Relaxed structures from a DFT study of an O vacancy near the interface of amorphous SiO2 on monolayer MoS2

They can include metastable forms and reference structures, such as a clean host or a free molecule. Learned potentials proposed many of the starting structures, and made any amorphous part.

A periodic cell (H8Mo16O85S32Si41, charge +1, net moment 1 μB), relaxed in r2SCAN+rVV10:
182
Lattice="12.6898 0 0 0 10.9897 0 0 0 22.2049" pbc="T T T"
S 0.821 0.049 1.565
S 10.334 0.041 1.551
S 3.985 0.053 1.564
S 7.152 0.05 1.561
S 2.403 2.807 1.562
S 5.575 2.802 1.563
S 8.747 2.793 1.557
S 11.924 2.797 1.554
S 3.99 5.548 1.573
S 7.157 5.538 1.568
S 10.337 5.541 1.56
S 0.823 5.552 1.565
S 2.418 8.29 1.602
S 5.571 8.293 1.568
S 8.748 8.291 1.558
S 11.92 8.284 1.566
Mo 0.818 1.884 3.113
Mo 3.988 1.889 3.112
Mo 7.162 1.882 3.114
Mo 10.335 1.875 3.106
Mo 2.403 4.632 3.123
Mo 5.573 4.627 3.123
Mo 8.752 4.622 3.112
Mo 11.921 4.631 3.109
Mo 0.813 7.376 3.126
Mo 3.999 7.373 3.135
Mo 7.166 7.376 3.11
Mo 10.329 7.372 3.113
Mo 2.404 10.135 3.13
Mo 5.57 10.129 3.121
Mo 8.741 10.118 3.107
Mo 11.92 10.12 3.11
S 10.324 0.038 4.642
S 11.919 2.802 4.644
S 0.808 0.058 4.673
S 3.989 0.069 4.668
S 7.161 0.051 4.668
S 2.402 2.798 4.671
S 5.577 2.795 4.672
S 8.755 2.791 4.665
S 0.811 5.542 4.676
S 3.992 5.539 4.683
S 7.168 5.542 4.667
S 10.332 5.539 4.663
S 2.404 8.297 4.683
S 5.59 8.294 4.672
S 8.744 8.288 4.663
S 11.912 8.292 4.671
O 10.926 1.442 7.128
H 4.5 8.841 7.274
O 4.573 9.791 7.4
H 10.671 0.594 7.508
O 10.971 4.017 7.701
H 12.008 6.946 7.681
H 10.192 8.325 7.723
O 9.639 9.126 7.72
O 11.087 6.71 7.833
O 0.554 2.636 7.861
O 7.189 9.923 7.989
Si 11.61 2.576 8.058
Si 5.683 10.282 8.483
O 5.432 0.883 8.682
Si 10.882 5.316 8.682
Si 8.366 9.071 8.725
O 3.017 1.948 8.763
Si 1.479 2.201 9.139
O 7.937 7.546 9.065
O 9.365 5.362 9.246
Si 4.476 1.911 9.493
O 5.066 3.404 9.48
O 11.344 2.241 9.635
O 6.576 5.417 9.554
O 0.822 0.811 9.709
O 12.158 5.202 9.685
Si 8.018 6.117 9.807
O 5.538 9.481 9.872
O 8.687 9.754 10.147
O 1.303 3.334 10.3
O 2.01 5.798 10.259
Si 12.073 1.03 10.448
Si 5.347 4.722 10.391
O 11.12 10.718 10.388
O 3.857 7.589 10.546
Si 0.753 4.83 10.614
O 4.361 1.5 11.049
Si 3.461 6.073 10.963
Si 4.554 8.946 11.025
O 9.047 1.187 11.111
Si 9.636 10.658 11.053
O 3.416 10.066 11.297
O 8.162 6.09 11.421
O 5.804 4.383 11.92
O 10.636 5.843 11.93
O 12.398 1.438 11.98
Si 3.71 0.461 12.101
O 9.119 3.627 12.135
O 0.349 5.042 12.182
Si 8.564 2.119 12.349
Si 9.188 5.243 12.339
O 6.942 2.138 12.379
O 5.461 8.728 12.355
O 0.722 10.05 12.473
O 2.334 1.119 12.624
O 3.237 5.963 12.584
O 9.7 10.068 12.563
O 12.518 7.599 12.679
Si 11.959 6.088 12.827
Si 0.811 0.638 12.86
Si 6.052 3.293 13.077
O 4.75 0.068 13.284
Si 0.697 8.739 13.415
Si 5.761 9.809 13.538
O 7.282 10.324 13.543
O 2.217 8.182 13.622
O 9.035 1.329 13.705
O 4.671 2.759 13.734
Si 8.835 10.695 13.799
O 8.949 5.556 13.894
Si 2.808 6.705 13.957
O 6.911 3.888 14.327
O 0.43 0.844 14.405
O 11.492 5.935 14.379
O 1.62 5.943 14.789
O 0.083 9.236 14.849
O 4.135 6.806 14.891
Si 9.998 6.021 15.028
O 5.491 9.096 14.952
O 9.361 10.092 15.186
Si 4.106 2.83 15.255
O 2.854 3.811 15.271
O 9.434 7.471 15.471
Si 0.3 10.691 15.547
O 3.64 1.372 15.761
Si 4.799 7.935 15.833
Si 6.819 3.668 15.931
Si 1.799 4.813 15.944
Si 9.278 8.878 16.246
O 5.246 3.43 16.255
O 10.013 5.008 16.287
O 7.646 2.342 16.393
O 0.517 3.917 16.425
O 1.677 10.674 16.387
O 11.799 0.164 16.494
O 3.648 8.636 16.732
O 7.447 4.909 16.776
Si 2.699 0.801 16.944
O 5.922 7.353 16.869
O 7.874 9.063 17.062
O 2.38 5.512 17.296
O 10.53 8.906 17.253
Si 8.928 4.902 17.483
O 9.634 1.077 17.57
O 1.893 2.009 17.65
Si 11.193 0.803 17.837
Si 8.415 2.092 17.81
Si 0.628 3.022 17.802
Si 6.679 8.355 17.92
O 3.632 0.035 18.017
Si 3.861 9.424 18.133
O 11.991 2.18 18.167
O 9.037 3.515 18.307
O 9.226 6.133 18.465
O 5.457 9.281 18.517
O 12.669 8.475 18.738
Si 11.161 9.076 18.726
H 6.798 0.852 18.762
Si 2.106 5.255 18.888
O 7.398 1.576 18.958
O 0.999 4.056 18.996
O 11.289 10.678 19.027
O 2.739 8.839 19.145
H 4.072 4.253 19.226
O 7.416 7.761 19.235
O 3.49 4.89 19.649
O 1.526 6.566 19.613
Si 8.905 7.212 19.624
Si 1.323 8.167 19.604
O 10.105 8.312 19.714
O 8.84 6.548 21.101
O 0.971 8.74 21.081
H 8.104 5.952 21.267
H 1.723 8.86 21.669

A periodic cell (H8Mo16O85S32Si41, charge +2), relaxed in r2SCAN+rVV10:
182
Lattice="12.6898 0 0 0 10.9897 0 0 0 22.2049" pbc="T T T"
S 0.901 0.527 1.387
S 4.076 0.529 1.382
S 7.251 0.531 1.391
S 10.421 0.527 1.396
S 2.487 3.281 1.392
S 5.667 3.275 1.397
S 8.836 3.276 1.402
S 12.004 3.28 1.399
S 0.896 6.015 1.4
S 4.075 6.01 1.397
S 7.236 5.996 1.431
S 10.428 6.012 1.415
S 2.49 8.767 1.401
S 5.67 8.766 1.38
S 8.843 8.784 1.397
S 11.998 8.763 1.392
Mo 0.902 2.356 2.948
Mo 4.078 2.358 2.942
Mo 0.895 7.848 2.95
Mo 4.085 7.846 2.94
Mo 7.259 7.853 2.94
Mo 2.492 10.609 2.945
Mo 5.662 10.602 2.941
Mo 12.014 10.596 2.947
Mo 7.249 2.356 2.957
Mo 10.421 2.361 2.953
Mo 2.487 5.108 2.958
Mo 5.652 5.096 2.967
Mo 8.84 5.098 2.97
Mo 12.008 5.103 2.969
Mo 10.418 7.854 2.956
Mo 8.829 10.601 2.953
S 0.907 0.526 4.506
S 4.077 0.536 4.493
S 7.239 0.522 4.51
S 10.424 0.52 4.492
S 2.491 3.268 4.504
S 5.657 3.263 4.515
S 8.835 3.265 4.52
S 12.011 3.265 4.515
S 0.902 6.026 4.519
S 4.071 6.026 4.515
S 7.247 6.025 4.516
S 10.42 6.025 4.525
S 2.488 8.768 4.488
S 5.681 8.761 4.479
S 8.829 8.772 4.501
S 12.006 8.768 4.511
H 10.921 1.323 6.549
H 4.077 8.861 6.544
O 4.251 9.689 6.999
H 11.873 6.705 7.254
O 10.955 1.449 7.506
O 9.074 8.254 7.59
H 9.917 7.795 7.754
O 10.963 4.109 7.996
O 11.292 6.763 8.021
O 6.788 9.369 7.993
O 0.573 2.779 8.141
Si 5.246 9.756 8.248
Si 11.624 2.665 8.29
Si 8.031 8.64 8.727
O 5.119 0.29 8.795
Si 11.008 5.436 8.913
O 3.028 1.98 9.004
Si 1.493 2.277 9.379
O 4.75 8.703 9.389
O 5.463 2.792 9.52
Si 4.46 1.511 9.575
O 9.578 5.674 9.62
O 7.51 7.314 9.571
O 7.163 4.632 9.84
O 8.639 9.671 9.827
O 0.833 0.87 9.912
O 11.377 2.31 9.891
O 12.193 5.242 10.005
Si 8.093 5.95 10.17
O 11.028 10.72 10.358
Si 12.029 0.983 10.561
O 1.412 3.43 10.56
Si 6.194 3.653 10.624
Si 9.475 10.593 10.806
O 8.829 1.129 10.883
O 1.813 6.03 10.921
Si 0.695 4.814 10.978
Si 4.54 8.727 10.955
O 4.415 1.202 11.17
O 4.076 7.248 11.434
O 3.374 9.787 11.365
O 8.046 5.9 11.807
O 5.871 9.117 11.802
O 6.863 2.543 11.919
O 5.324 4.274 11.871
Si 2.837 6.493 12.034
Si 8.524 2.085 12.135
O 9.226 3.518 12.124
Si 3.663 0.186 12.173
O 12.318 1.148 12.161
O 10.536 5.793 12.226
O 9.403 10.017 12.328
O 2.306 0.92 12.614
O 0.22 4.865 12.552
Si 9.163 5.07 12.629
O 0.83 9.783 12.567
O 12.388 7.469 12.846
Si 0.819 0.394 12.946
Si 5.786 3.31 13.115
Si 11.848 5.967 13.121
O 3.163 5.384 13.169
O 2.176 7.516 13.409
Si 5.801 9.623 13.351
O 4.634 10.764 13.413
O 8.746 1.273 13.505
Si 0.726 8.489 13.494
Si 8.749 10.621 13.681
O 4.564 2.559 13.832
O 7.191 10.24 13.811
O 9.008 5.115 14.226
O 6.803 3.759 14.268
O 5.436 8.363 14.281
O 0.584 0.548 14.519
Si 2.709 6.209 14.498
O 11.436 5.907 14.677
O 0.477 8.946 15.017
O 9.536 10.052 14.958
Si 9.915 5.981 15.266
O 9.227 7.45 15.264
Si 4.05 2.677 15.407
O 2.833 3.729 15.44
O 1.433 5.769 15.352
O 3.969 6.561 15.385
Si 4.938 7.821 15.713
Si 0.471 10.448 15.708
Si 6.847 3.454 15.909
O 3.548 1.278 15.991
Si 9.289 8.873 16.06
O 7.69 2.098 16.205
O 5.284 3.25 16.273
Si 1.737 4.497 16.366
O 4.055 8.957 16.438
O 11.869 10.875 16.518
O 0.466 3.569 16.725
O 9.983 5.297 16.711
O 6.127 7.347 16.695
O 1.737 10.526 16.678
O 7.478 4.647 16.795
O 7.883 9.234 16.813
O 10.53 8.655 17.056
Si 2.717 0.683 17.256
O 9.641 0.708 17.441
Si 8.442 1.762 17.637
Si 8.863 4.654 17.695
O 2.419 5.034 17.717
Si 6.853 8.372 17.755
Si 11.174 0.448 17.868
O 1.891 1.825 18.029
Si 4.036 9.309 18.041
O 9.158 3.134 18.112
Si 0.535 2.728 18.151
O 3.716 10.886 18.246
O 11.934 1.795 18.355
O 0.14 8.242 18.366
Si 11.271 8.693 18.511
O 5.61 9.15 18.479
H 6.73 0.618 18.629
O 2.899 8.38 18.719
O 7.378 1.315 18.754
O 7.748 7.752 18.907
O 8.88 5.502 19.042
O 11.234 10.258 18.977
O 0.747 3.827 19.321
Si 1.955 4.947 19.293
Si 1.428 7.993 19.36
O 10.401 7.715 19.452
O 1.444 6.413 19.72
Si 8.964 6.992 19.664
O 3.233 4.466 20.139
O 1.121 8.92 20.638
H 3.132 4.159 21.045
O 8.738 6.963 21.242
H 1.689 8.889 21.419
H 7.986 6.477 21.605

A periodic cell (H8Mo16O85S32Si41, charge +2), relaxed in HSE06+D3(BJ):
182
Lattice="12.6898 0 0 0 10.9897 0 0 0 22.2049" pbc="T T T"
S 0.885 0.465 1.379
S 4.062 0.468 1.371
S 7.241 0.469 1.385
S 10.405 0.463 1.392
S 2.473 3.219 1.383
S 5.654 3.213 1.39
S 8.823 3.213 1.395
S 11.989 3.217 1.391
S 4.061 5.945 1.387
S 7.223 5.932 1.424
S 10.416 5.95 1.409
S 0.881 5.953 1.391
S 2.474 8.705 1.392
S 5.658 8.702 1.375
S 8.831 8.723 1.394
S 11.981 8.701 1.387
Mo 0.889 2.293 2.919
Mo 4.064 2.296 2.913
Mo 7.236 2.294 2.93
Mo 10.408 2.298 2.927
Mo 2.473 5.045 2.928
Mo 5.637 5.034 2.939
Mo 8.827 5.035 2.943
Mo 11.995 5.041 2.94
Mo 0.881 7.787 2.92
Mo 4.063 7.781 2.907
Mo 7.25 7.787 2.916
Mo 10.405 7.792 2.931
Mo 2.477 10.546 2.914
Mo 5.647 10.544 2.909
Mo 8.816 10.538 2.932
Mo 12 10.534 2.922
S 4.061 0.474 4.444
S 10.413 0.46 4.45
S 2.473 8.707 4.441
S 5.66 8.697 4.415
S 0.895 0.464 4.457
S 7.223 0.461 4.464
S 2.476 3.206 4.455
S 5.641 3.2 4.468
S 8.822 3.203 4.473
S 12 3.204 4.465
S 0.89 5.965 4.47
S 4.054 5.964 4.465
S 7.234 5.959 4.468
S 10.409 5.961 4.477
S 8.817 8.707 4.46
S 11.995 8.705 4.464
H 4.695 9.077 6.263
H 10.927 1.33 6.499
O 4.357 9.615 6.99
H 11.864 6.719 7.236
O 10.965 1.456 7.452
O 9.127 8.379 7.619
H 9.938 7.863 7.754
O 10.98 4.107 7.956
O 11.262 6.76 7.982
O 0.58 2.778 8.104
O 6.831 9.44 8.067
Si 11.633 2.662 8.245
Si 5.275 9.784 8.279
O 5.083 0.313 8.815
Si 8.07 8.684 8.765
Si 11.003 5.431 8.875
O 3.031 2.025 9.004
Si 1.49 2.303 9.355
O 4.762 8.754 9.429
O 7.552 7.315 9.531
Si 4.444 1.536 9.597
O 5.462 2.802 9.561
O 9.574 5.634 9.587
O 11.381 2.306 9.841
O 7.151 4.641 9.842
O 0.844 0.894 9.891
O 8.658 9.656 9.925
O 12.188 5.264 9.966
Si 8.102 5.947 10.142
O 11.042 10.735 10.372
Si 12.042 1.001 10.538
O 1.394 3.46 10.526
Si 6.2 3.667 10.652
O 8.849 1.135 10.932
Si 0.683 4.842 10.946
O 1.797 6.058 10.903
Si 9.505 10.605 10.862
Si 4.531 8.75 10.987
O 4.377 1.225 11.187
O 4.047 7.271 11.437
O 3.369 9.805 11.407
O 8.057 5.917 11.776
O 6.878 2.56 11.945
O 5.353 4.294 11.905
O 5.854 9.109 11.85
Si 2.806 6.519 12.027
O 12.335 1.189 12.13
O 9.232 3.537 12.143
Si 3.656 0.206 12.203
Si 8.539 2.103 12.17
O 10.534 5.821 12.198
O 9.468 10.055 12.392
O 0.207 4.894 12.516
Si 9.168 5.099 12.611
O 0.811 9.81 12.567
O 2.302 0.924 12.67
O 12.374 7.499 12.838
Si 0.8 0.418 12.945
Si 5.812 3.327 13.143
Si 11.843 5.993 13.092
O 3.126 5.407 13.156
O 2.152 7.535 13.404
Si 5.807 9.657 13.38
O 4.645 10.798 13.428
O 8.767 1.303 13.543
Si 0.708 8.517 13.491
Si 8.764 10.652 13.72
O 7.203 10.288 13.787
O 4.582 2.596 13.861
O 9 5.176 14.2
O 6.829 3.76 14.296
O 5.471 8.432 14.356
O 0.5 0.575 14.504
Si 2.703 6.234 14.488
O 11.439 5.919 14.646
O 0.459 8.977 15.009
O 9.5 10.065 15.015
Si 9.929 5.993 15.253
O 3.984 6.585 15.338
O 9.257 7.462 15.311
Si 4.066 2.724 15.428
O 1.448 5.804 15.371
O 2.847 3.771 15.456
Si 4.928 7.836 15.743
Si 0.45 10.479 15.696
Si 6.854 3.482 15.936
O 3.577 1.327 16.018
Si 9.277 8.879 16.109
O 7.674 2.122 16.263
O 5.291 3.307 16.293
Si 1.752 4.535 16.381
O 4.009 8.93 16.478
O 1.749 10.575 16.613
O 11.876 10.887 16.552
O 0.486 3.604 16.736
O 10.013 5.257 16.669
O 6.093 7.349 16.745
O 7.5 4.679 16.798
O 7.87 9.204 16.868
O 10.513 8.691 17.113
Si 2.717 0.707 17.245
O 9.648 0.756 17.46
Si 8.446 1.797 17.682
Si 8.89 4.681 17.683
O 2.425 5.068 17.735
Si 6.819 8.37 17.806
Si 11.177 0.487 17.885
O 1.883 1.833 18.026
Si 4 9.315 18.067
Si 0.545 2.754 18.153
O 9.152 3.172 18.151
O 3.686 10.893 18.244
O 11.938 1.835 18.353
O 0.103 8.268 18.444
O 5.573 9.165 18.502
Si 11.244 8.745 18.568
H 6.757 0.643 18.69
O 7.407 1.333 18.813
O 2.861 8.411 18.766
O 8.928 5.575 18.991
O 7.682 7.766 18.99
O 11.229 10.315 19.009
O 0.765 3.84 19.33
Si 1.959 4.969 19.308
Si 1.401 8.009 19.413
O 10.345 7.809 19.52
O 1.431 6.424 19.74
Si 8.939 7.025 19.695
O 3.233 4.498 20.16
O 1.116 8.91 20.708
H 3.12 4.135 21.041
O 8.721 6.896 21.265
H 1.699 8.867 21.474
H 7.969 6.401 21.605

A periodic cell (H8Mo16O85S32Si41, charge +1, net moment 1 μB), relaxed in HSE06+D3(BJ):
182
Lattice="12.6898 0 0 0 10.9897 0 0 0 22.2049" pbc="T T T"
S 0.819 0.183 1.421
S 3.994 0.184 1.406
S 7.176 0.182 1.418
S 10.344 0.177 1.425
S 2.405 2.936 1.414
S 5.592 2.931 1.416
S 8.764 2.924 1.425
S 11.928 2.929 1.423
S 0.823 5.675 1.424
S 3.998 5.668 1.421
S 7.169 5.658 1.437
S 10.354 5.668 1.434
S 2.417 8.419 1.445
S 5.59 8.419 1.414
S 8.768 8.433 1.425
S 11.922 8.418 1.428
Mo 3.998 2.018 2.941
Mo 7.185 7.504 2.949
Mo 5.583 10.262 2.945
Mo 0.827 2.013 2.957
Mo 7.174 2.011 2.958
Mo 10.346 2.009 2.964
Mo 2.413 4.761 2.96
Mo 5.58 4.754 2.963
Mo 8.765 4.75 2.966
Mo 11.934 4.758 2.965
Mo 0.821 7.504 2.963
Mo 4.004 7.497 2.954
Mo 10.342 7.504 2.964
Mo 2.413 10.265 2.955
Mo 8.755 10.252 2.963
Mo 11.93 10.251 2.962
S 0.828 0.184 4.497
S 3.996 0.203 4.472
S 7.163 0.179 4.495
S 10.34 0.172 4.492
S 2.416 2.925 4.49
S 5.581 2.921 4.493
S 8.76 2.92 4.503
S 11.936 2.929 4.491
S 0.826 5.675 4.504
S 3.998 5.673 4.499
S 7.174 5.673 4.495
S 10.345 5.671 4.501
S 2.416 8.426 4.49
S 5.597 8.416 4.462
S 8.753 8.418 4.496
S 11.928 8.419 4.502
H 4.855 9.082 6.406
H 11.719 6.739 7.042
O 4.563 9.75 7.036
O 10.954 1.597 7.2
H 10.955 0.654 7.364
H 10.123 8.275 7.684
O 9.531 9.044 7.692
O 11.034 4.122 7.786
O 11.119 6.782 7.79
O 0.606 2.767 7.985
O 7.058 9.802 8.032
Si 11.662 2.685 8.135
Si 5.486 10.027 8.311
Si 10.932 5.446 8.7
Si 8.304 9.045 8.726
O 5.187 0.54 8.812
O 3.063 2.133 8.932
O 7.857 7.565 9.205
Si 1.525 2.395 9.268
O 9.473 5.515 9.364
O 5.45 3.06 9.492
O 6.794 5.192 9.49
O 5.073 8.973 9.48
Si 4.508 1.766 9.573
O 11.409 2.373 9.738
O 12.137 5.376 9.794
O 0.888 1.002 9.863
Si 8.057 6.123 9.858
O 8.695 9.832 10.081
Si 5.549 4.486 10.256
O 1.377 3.612 10.372
O 11.114 10.845 10.407
Si 12.094 1.131 10.525
Si 0.64 4.984 10.784
O 1.737 6.222 10.754
Si 4.64 8.906 10.997
Si 9.606 10.727 11.016
O 8.959 1.226 11.134
O 4.363 1.449 11.156
O 3.996 7.446 11.29
O 3.493 9.989 11.366
O 8.044 6.093 11.485
O 5.717 4.31 11.887
Si 2.763 6.673 11.87
O 10.484 5.846 12.02
O 5.904 9.118 11.978
O 12.416 1.378 12.098
Si 3.744 0.388 12.184
O 9.008 3.638 12.178
Si 8.509 2.123 12.404
O 0.174 5.026 12.356
Si 9.041 5.24 12.412
O 6.892 2.112 12.534
O 0.774 9.935 12.505
O 9.665 10.098 12.516
O 2.352 0.998 12.707
O 12.295 7.605 12.764
Si 0.831 0.538 12.918
Si 11.763 6.077 12.939
O 3.104 5.559 12.994
Si 5.953 3.291 13.123
O 2.102 7.672 13.273
Si 0.641 8.624 13.405
Si 5.911 9.835 13.434
O 4.754 10.978 13.392
O 9.118 1.357 13.718
O 4.568 2.772 13.808
O 7.341 10.44 13.757
Si 8.925 10.728 13.822
O 8.82 5.516 13.973
Si 2.705 6.383 14.337
O 6.766 3.94 14.377
O 0.461 0.676 14.468
O 11.347 5.95 14.488
O 5.576 8.725 14.542
O 0.402 9.079 14.935
Si 9.843 5.999 15.116
O 9.516 10.041 15.142
O 1.454 5.981 15.25
O 4.007 6.761 15.15
Si 4.032 2.867 15.339
O 2.835 3.948 15.383
O 9.263 7.448 15.509
Si 0.397 10.571 15.647
Si 4.902 7.963 15.771
O 3.479 1.459 15.877
Si 6.759 3.626 15.97
Si 9.268 8.882 16.24
O 7.608 2.285 16.338
O 5.2 3.38 16.33
Si 1.742 4.728 16.282
O 9.914 4.987 16.36
O 3.891 8.95 16.537
O 11.835 10.979 16.532
O 1.699 10.674 16.569
O 0.485 3.787 16.651
O 5.996 7.42 16.831
O 7.382 4.826 16.865
O 7.865 9.199 17.014
Si 2.683 0.831 17.131
O 10.507 8.775 17.248
O 9.632 0.968 17.446
Si 8.861 4.784 17.572
O 2.378 5.295 17.646
Si 8.392 1.952 17.735
Si 11.155 0.653 17.84
O 1.877 1.975 17.929
Si 6.742 8.412 17.905
Si 0.552 2.914 18.047
O 3.674 0.062 18.141
Si 3.94 9.454 18.084
O 11.94 2.008 18.255
O 9.011 3.35 18.284
O 5.509 9.287 18.533
O 9.169 5.935 18.622
O 0.025 8.424 18.634
H 6.789 0.658 18.68
Si 11.177 8.941 18.71
O 7.396 1.376 18.86
O 2.789 8.646 18.873
O 11.2 10.54 19.027
O 0.806 3.975 19.245
Si 1.968 5.133 19.23
O 7.517 7.788 19.158
Si 1.365 8.159 19.528
Si 8.915 7.126 19.677
O 10.198 8.123 19.707
O 1.463 6.559 19.753
O 3.231 4.715 20.134
H 3.475 3.794 20.216
O 1.097 8.972 20.884
O 8.753 6.592 21.173
H 7.957 6.136 21.455
H 1.696 8.856 21.63

A periodic cell (H8Mo16O85S32Si41), relaxed in HSE06+D3(BJ):
182
Lattice="12.6898 0 0 0 10.9897 0 0 0 22.2049" pbc="T T T"
S 0.725 0.084 1.563
S 3.893 0.087 1.56
S 7.066 0.084 1.558
S 10.244 0.077 1.554
S 2.31 2.84 1.56
S 5.487 2.834 1.56
S 8.66 2.828 1.557
S 11.832 2.832 1.556
S 0.729 5.583 1.567
S 3.897 5.578 1.57
S 7.072 5.573 1.566
S 10.251 5.575 1.565
S 2.324 8.323 1.602
S 5.484 8.324 1.568
S 8.661 8.327 1.561
S 11.825 8.319 1.568
Mo 0.728 1.917 3.096
Mo 3.898 1.921 3.092
Mo 7.074 1.915 3.096
Mo 10.245 1.911 3.093
Mo 2.313 4.664 3.107
Mo 5.485 4.66 3.103
Mo 8.664 4.656 3.097
Mo 11.832 4.664 3.097
Mo 0.721 7.408 3.11
Mo 3.906 7.402 3.113
Mo 7.08 7.409 3.096
Mo 10.241 7.407 3.101
Mo 2.312 10.169 3.107
Mo 5.481 10.164 3.099
Mo 8.653 10.153 3.092
Mo 11.829 10.154 3.097
S 0.719 0.09 4.64
S 3.895 0.104 4.629
S 7.071 0.086 4.633
S 10.233 0.072 4.616
S 2.313 2.828 4.637
S 5.486 2.827 4.636
S 8.663 2.824 4.635
S 11.831 2.835 4.616
S 0.721 5.575 4.646
S 3.902 5.57 4.647
S 7.079 5.575 4.634
S 10.241 5.572 4.634
S 2.313 8.33 4.644
S 5.496 8.324 4.628
S 8.655 8.325 4.635
S 11.823 8.326 4.641
H 4.881 9.079 6.788
O 10.89 1.451 7.141
H 11.893 6.785 7.303
O 4.644 9.824 7.344
H 10.734 0.556 7.446
O 10.982 4.003 7.73
H 10.204 8.296 7.735
O 11.067 6.685 7.783
O 9.668 9.104 7.769
O 0.555 2.607 7.859
O 7.222 9.93 8.02
Si 11.612 2.556 8.056
Si 5.705 10.295 8.46
O 5.443 0.887 8.719
Si 10.898 5.321 8.668
O 3.029 1.97 8.786
Si 8.389 9.07 8.75
Si 1.484 2.204 9.134
O 7.942 7.557 9.119
O 9.396 5.388 9.273
Si 4.484 1.913 9.513
O 5.081 3.401 9.526
O 11.368 2.224 9.641
O 6.606 5.404 9.589
O 0.849 0.813 9.723
O 12.172 5.237 9.68
Si 8.041 6.119 9.829
O 5.51 9.491 9.842
O 8.71 9.766 10.167
O 1.291 3.348 10.282
O 2.042 5.791 10.267
Si 5.371 4.722 10.42
O 11.146 10.719 10.427
Si 12.101 1.028 10.456
Si 0.763 4.847 10.596
O 3.881 7.582 10.595
Si 3.482 6.067 10.982
Si 4.576 8.953 11.018
O 9.07 1.193 11.137
O 4.353 1.494 11.067
Si 9.658 10.664 11.07
O 3.432 10.054 11.33
O 8.181 6.077 11.445
O 10.651 5.852 11.941
O 12.435 1.432 11.987
O 5.813 4.388 11.955
Si 3.724 0.451 12.119
O 9.163 3.628 12.169
O 0.362 5.06 12.167
O 5.521 8.761 12.326
Si 8.598 2.126 12.372
O 6.98 2.163 12.41
Si 9.214 5.244 12.356
O 0.754 10.041 12.498
O 3.244 5.94 12.599
O 9.708 10.071 12.577
O 2.357 1.101 12.668
O 12.521 7.609 12.692
Si 11.977 6.094 12.822
Si 0.83 0.629 12.875
Si 6.087 3.308 13.11
O 4.773 0.068 13.294
Si 0.716 8.729 13.432
Si 5.789 9.815 13.532
O 2.217 8.142 13.645
O 7.301 10.342 13.577
O 9.065 1.33 13.723
O 4.722 2.761 13.783
Si 8.856 10.701 13.814
O 8.984 5.562 13.91
Si 2.824 6.674 13.972
O 0.418 0.836 14.41
O 6.945 3.908 14.356
O 11.523 5.934 14.376
O 1.662 5.901 14.824
O 4.159 6.793 14.888
O 5.505 9.076 14.926
O 0.116 9.231 14.865
Si 10.037 6.031 15.034
O 9.384 10.093 15.194
Si 4.169 2.827 15.303
O 2.903 3.782 15.323
O 9.481 7.481 15.47
Si 0.344 10.684 15.553
O 3.733 1.37 15.825
Si 4.827 7.922 15.819
Si 6.871 3.679 15.956
Si 1.844 4.783 15.985
O 5.304 3.445 16.291
O 10.06 5.029 16.297
Si 9.303 8.879 16.251
O 1.75 10.677 16.333
O 7.695 2.35 16.406
O 11.878 0.141 16.541
O 0.567 3.883 16.464
O 3.684 8.617 16.725
O 7.506 4.91 16.801
O 5.955 7.341 16.844
Si 2.755 0.777 16.96
O 7.89 9.051 17.048
O 2.415 5.484 17.334
O 10.539 8.914 17.268
Si 8.989 4.902 17.501
O 9.694 1.08 17.551
O 1.931 1.964 17.671
Si 8.479 2.091 17.81
Si 0.681 2.987 17.837
Si 11.239 0.787 17.863
Si 6.705 8.33 17.908
O 3.651 10.977 18.04
Si 3.882 9.378 18.14
O 12.041 2.155 18.201
O 9.11 3.507 18.3
O 9.283 6.114 18.496
O 5.478 9.236 18.516
O 0.002 8.481 18.723
Si 11.18 9.065 18.739
H 6.903 0.825 18.804
Si 2.132 5.241 18.926
O 7.476 1.575 18.965
O 1.063 4.012 19.029
O 11.296 10.664 19.05
O 2.755 8.78 19.127
O 7.451 7.733 19.209
H 4.07 4.221 19.381
O 1.505 6.544 19.61
Si 8.93 7.195 19.644
Si 1.328 8.148 19.61
O 3.513 4.927 19.706
O 10.13 8.293 19.717
O 8.841 6.551 21.113
O 0.966 8.732 21.062
H 8.034 6.114 21.387
H 1.614 8.646 21.769
